DFT results

When cubic Ir2NiGa (space group No. 225) is calculated with OFR2, the DOS within ~0.4 eV of EF is 0.824 states/eV per atom, the spin polarization ratio near the Fermi energy is -32.43 % and the maximum spin magnetic moment on a single atom is 0.923 μ_B.
We ran rMGGAC on hexagonal TaIrAl (space group No. 189) and found that its DOS within ~0.4 eV of EF is 0.391 states/eV per atom.
We ran r²SCAN on a Pt_Sn center in NiAs-type SnCu (substitution level 1/16) and found that its DOS within ~0.4 eV of EF is 0.337 states/eV per atom.
When a Sn_As center in orthorhombic BiAsSe (space group No. 62) (substitution level 1/8) is calculated with r²SCAN+SOC, the DOS within ~0.4 eV of EF is 0.187 states/eV per atom.
We ran r²SCAN on monoclinic Y2VIrRh2 (space group No. 12) and found that its DOS within ~0.4 eV of EF is 0.562 states/eV per atom and its mixing enthalpy with respect to R-3m Y2VIr3 and R-3m Y2VRh3 is -5.301 meV atom⁻¹.
We ran DFT-LDA on HfZrC (space group P3m1) and found that its DOS within ~0.4 eV of EF is 0.804 states/eV per atom.
We ran vdW-DF3-opt2 on tetragonal Co2AlSiGe2 (space group No. 115) and found that its DOS within ~0.4 eV of EF is 0.606 states/eV per atom and its mixing enthalpy with respect to P4/nmm CoSiGe and P4/nmm CoAlGe is -4.042 meV atom⁻¹.
We ran r²SCAN on a neutral Cu vacancy (site 2 of 2) in Pd2Cu3 (space group C2/m) (30-atom cell) and found that its DOS within ~0.4 eV of EF is 0.394 states/eV per atom.
When a Hf_Nb center (site 3 of 6) in monoclinic ordered NbAs0.5P0.5 (space group No. 8) (8.33% Hf-doped) is calculated with LAK, the DOS within ~0.4 eV of EF is 0.341 states/eV per atom.
When orthorhombic CrRh5 (space group No. 38) is calculated with HSE, the DOS within ~0.4 eV of EF is 0.831 states/eV per atom.
When B substituting for C (next to 3 Hf and 3 Zr) in Hf4Zr3C2N5 (space group Cm) (1 in 6) is calculated with GGA-PBEsol, the DOS within ~0.4 eV of EF is 0.265 states/eV per atom.
When a W_Ta× center in trigonal TaWSSe3 (space group No. 164) (supercell of 36 atoms) is calculated with rVV10, the DOS within ~0.4 eV of EF is 0.341 states/eV per atom.
We ran r²SCAN+rVV10 on a N_i× center in tetragonal Mg3AgIn12 (space group No. 123) (supercell of 32 atoms) and found that its DOS within ~0.4 eV of EF is 0.374 states/eV per atom.
When a neutral C vacancy (site 1 of 4) in Ta2TiC3 (space group Pmmm) (48-atom cell) is calculated with HSE, the DOS within ~0.4 eV of EF is 0.242 states/eV per atom.
We ran r²SCAN+rVV10 on tetragonal Ti3Ni2Al (space group No. 123) and found that its DOS within ~0.4 eV of EF is 1.002 states/eV per atom.
When an Ag_Pd× center in tetragonal CaPd2Ag4 (space group No. 139) (supercell of 28 atoms) is calculated with r²SCAN, the DOS within ~0.4 eV of EF is 0.299 states/eV per atom.
When tetragonal Co4Cu (space group No. 139) is calculated with OFR2, the DOS within ~0.4 eV of EF is 0.993 states/eV per atom, the spin polarization ratio near the Fermi energy is -67.96 % and the maximum spin magnetic moment on a single atom is 1.727 μ_B.
We ran rVV10 on monoclinic TiCo2Se3 (space group No. 11) and found that its DOS within ~0.4 eV of EF is 0.886 states/eV per atom, its spin polarization ratio near the Fermi energy is -12.80 % and its maximum spin magnetic moment on a single atom is 1.203 μ_B.
We ran HSE on an Ag_Rh center in tetragonal YRh4B4 (space group No. 137) (6.25% Ag-doped) and found that its DOS within ~0.4 eV of EF is 0.286 states/eV per atom.
We ran HSE12s on Au10Zn2Bi (space group P-1) and found that its DOS within ~0.4 eV of EF is 0.279 states/eV per atom.
We ran r²SCAN+SOC on a neutral Pt vacancy (next to 3 Ge, 4 Pt and 2 Si) in Pt6Ge3Si (space group C2/m) (30-atom cell) and found that its DOS within ~0.4 eV of EF is 0.340 states/eV per atom.
When Li substituting for Si (9-fold site) in Pt2Si (space group P31m) (1 in 9) is calculated with HSE, the DOS within ~0.4 eV of EF is 0.241 states/eV per atom.
We ran HISS on a Ca_Rh× center in cubic CaRh3O4 (space group No. 223) (supercell of 32 atoms) and found that its DOS within ~0.4 eV of EF is 0.366 states/eV per atom.
We ran r²SCAN+SOC on Mg substituting for Mo in TaMoN (space group P4/nmm) (1 in 8) and found that its DOS within ~0.4 eV of EF is 0.317 states/eV per atom.
We ran HSE on tetragonal SrFeB (space group No. 129) and found that its DOS within ~0.4 eV of EF is 0.397 states/eV per atom, its spin polarization ratio near the Fermi energy is -1.88 % and its maximum spin magnetic moment on a single atom is 1.569 μ_B.
When an Au_Pd× center in tetragonal Pd2AuZn3 (space group No. 123) (supercell of 24 atoms) is calculated with DFT-LDA, the DOS within ~0.4 eV of EF is 0.302 states/eV per atom.
When a V_Ru× center (next to 4 Al, 1 Ta and 3 Ti) in trigonal TiTa2Ru6Al3 (space group No. 164) (supercell of 36 atoms) is calculated with HSE, the DOS within ~0.4 eV of EF is 0.244 states/eV per atom.
We ran GGA-PBEsol on monoclinic In6Se3S2 (space group No. 12) and found that its DOS within ~0.4 eV of EF is 0.253 states/eV per atom.
When trigonal Ti2Co4Al3 (space group No. 164) is calculated with GGA-PBEsol, the DOS within ~0.4 eV of EF is 0.683 states/eV per atom, the spin polarization ratio near the Fermi energy is 14.09 % and the maximum spin magnetic moment on a single atom is 0.459 μ_B.
When cubic Co4InS8 (space group No. 216) is calculated with PBEsol+SOC, the DOS within ~0.4 eV of EF is 0.673 states/eV per atom.
When a Pb_Sn center (11-fold site) in hexagonal Pd2Sn (space group No. 189) (16.7% Pb-doped) is calculated with r²SCAN+SOC, the DOS within ~0.4 eV of EF is 0.283 states/eV per atom.
We ran HISS on a V_N× center (next to 4 W) in trigonal TiWN2 (space group No. 156) (supercell of 32 atoms) and found that its DOS within ~0.4 eV of EF is 0.370 states/eV per atom.